Computed values

open-framework silicon (Si24) [Cmcm], neutral point defect V_{Si} (site 2 of 3), 60-atom cell, from the pure elements by DFT (PBEsol) -> defect formation energy 3.6 eV